Simulation summary

- theta-MnN (I4/mmm), Cd substituting for Mn, 1 in 16: MACE-MPA-0 (machine-learned potential) energy of substitution 2.69 eV
- Ti2ZnSn (I4/mmm), Ta substituting for Ti, 1 in 18: r²SCAN+D3(BJ)-ATM+SOC (remark: doubtful: it includes the strain energy of another functional's geometry) energy of substitution 0.67 eV
- stannite Cu2HgSnTe4, Cr-for-Hg substitution, site fraction 1/4: SevenNet-l3i5 (machine-learned potential) energy of substitution 0.39 eV
- trigonal TiSi$_3$TaC$_5$ (P3m1), molybdenum substitutional on tantalum (Mo$_\text{Ta}$), 1 in 4: PBEsol energy of substitution 0.75 eV
- La2Ni3MnGe4 (P-4m2), In substituting for Ge (site 1 of 3), 1 in 16: r2SCAN energy of substitution 0.77 eV
- orthorhombic ordered In$_{0.5}$Ga$_{0.5}$As$_{0.625}$Sb$_{0.375}$ (Amm2), tellurium substitutional on antimony (Te$_\text{Sb}$) (site 2 of 2), 1 in 6: PBEsol (remark: doubtful) energy of substitution -0.06 eV
- tetragonal AgIn$_5$Te$_8$ (P-42m), iodine substitutional on tellurium (I$_\text{Te}$) (next to 1 Ag and 2 In), 1 in 16: PBEsol energy of substitution -0.01 eV
- triclinic SiO$_2$ (P1), vanadium substitutional on silicon (site 2 of 4), 1 in 16: r2SCAN (remark: doubtful: it includes the strain energy of another functional's geometry) energy of substitution 2.11 eV
- monoclinic ordered In$_{0.25}$Al$_{0.75}$As$_{0.5}$Sb$_{0.5}$ (Cm), gallium substitutional on indium (Ga$_\text{In}$), 1 in 4: PET-OMat-S (machine-learned potential) energy of substitution -0.20 eV
- tetragonal Mg$_2$AgInS$_4$ (I-42m), bismuth substitutional on magnesium (Bi$_\text{Mg}$), 1 in 10: HSE06 (remark: doubtful: it includes the strain energy of another functional's geometry) energy of substitution 4.87 eV
- hexagonal PtZn$_2$Al (P6$_3$/mmc), tin substitutional on aluminum (Sn$_\text{Al}$), 1 in 8: r²SCAN+SOC energy of substitution 1.39 eV
- orthorhombic Al (Immm), substitutional niobium impurity (Nb$_\text{Al}$), 1 in 48: r2SCAN (remark: doubtful) energy of substitution -1.05 eV
- Ta3W4Cr (P4/mmm), Mn substituting for Cr, 1 in 4: HSE06 energy of substitution 0.80 eV
- monoclinic Sc$_5$Pd$_4$Si$_6$ (C2/m), titanium substitutional on scandium (Ti$_\text{Sc}$) (12-fold site), 1 in 10: PBEsol energy of substitution 0.53 eV
- monoclinic LaSe$_2$ (C2/m), antimony substitutional on selenium (Sb$_\text{Se}$) (next to 4 La and 1 Se), 1 in 16: PBEsol+D3(BJ) (remark: doubtful: it includes the strain energy of another functional's geometry) energy of substitution 2.27 eV
- L12 NbIr$_3$, zinc substitutional on niobium (Zn$_\text{Nb}$), 1 in 8: r2SCAN (remark: doubtful) energy of substitution 2.26 eV
- trigonal Hf$_2$ZrNbS$_8$ (P3m1), chlorine substitutional on sulfur (Cl$_\text{S}$) (site 1 of 8), 1 in 32: HSE06+D3(BJ) (remark: doubtful: it includes the strain energy of another functional's geometry) energy of substitution 0.18 eV
- Y3Sb2Se (P-3m1), I substituting for Se, 1 in 4: r²SCAN+SOC (remark: doubtful: it includes the strain energy of another functional's geometry) energy of substitution 2.32 eV
- trigonal TiSi$_2$ (P3$_2$12), zinc substitutional on silicon (Zn$_\text{Si}$), 1 in 18: r²SCAN+SOC (remark: doubtful: it includes the strain energy of another functional's geometry) energy of substitution 1.33 eV
- hexagonal YbAgBi (P6$_3$mc), arsenic substitutional on bismuth (As$_\text{Bi}$), 1 in 12: MS-PBEl (remark: doubtful: it includes the strain energy of another functional's geometry) energy of substitution -0.28 eV
- Pb6SSe2Te3 (P3m1), I substituting for Se (site 2 of 2), 1 in 8: r2SCAN (remark: doubtful) energy of substitution 0.51 eV
- trigonal ordered Hf$_{0.5}$Ti$_{1.5}$CAs (P3m1), tantalum substitutional on titanium (Ta$_\text{Ti}$) (site 1 of 3), 1 in 12: r²SCAN+SOC (remark: doubtful: it includes the strain energy of another functional's geometry) energy of substitution 0.35 eV
- hexagonal NaBrF$_2$ (P6$_3$/mmc), chlorine substitutional on bromine (Cl$_\text{Br}$), 1 in 8: LDA energy of substitution 0.38 eV
- monoclinic ordered Cd$_{0.4}$Hg$_{0.6}$Se$_{0.6}$Te$_{0.4}$ (Cm), phosphorus substitutional on selenium (P$_\text{Se}$) (site 3 of 3), 1 in 9: r2SCAN energy of substitution 1.36 eV
- Cd4Zn3SeTe6 (R3m), Bi substituting for Te (site 3 of 6), 1 in 18: r2SCAN energy of substitution 2.07 eV
- tetragonal TaCoCuAl (P4mm), iron substitutional on cobalt (Fe$_\text{Co}$), 1 in 8: r²SCAN+rVV10 energy of substitution 0.52 eV
- CuInSiTe4 (I-4), Se substituting for Te, 1 in 20: HSE06 energy of substitution -0.39 eV
- monoclinic NbOI$_3$ (C2), molybdenum substitutional on niobium (Mo$_\text{Nb}$), 1 in 6: r²SCAN+rVV10 energy of substitution 2.14 eV
- A15 Mo$_3$Ir, gallium substitutional on iridium (Ga$_\text{Ir}$), 1 in 8: PBEsol energy of substitution -0.37 eV
- trigonal SrIr$_2$P$_2$ (P3$_2$), platinum substitutional on iridium (Pt$_\text{Ir}$) (site 2 of 2), 1 in 18: BEEF-vdW (remark: doubtful: it includes the strain energy of another functional's geometry) energy of substitution 0.34 eV
- monoclinic ordered Ta$_{0.5}$Nb$_{0.5}$As$_{0.125}$P$_{0.875}$ (Cm), zirconium substitutional on tantalum (Zr$_\text{Ta}$) (site 2 of 4), 1 in 8: r²SCAN-L (remark: doubtful: it includes the strain energy of another functional's geometry) energy of substitution -0.53 eV
- orthorhombic ordered SrPt$_2$Ga$_{0.5}$Al$_{1.5}$ (C222), potassium substitutional on strontium (K$_\text{Sr}$), 1 in 6: PBEsol energy of substitution 1.89 eV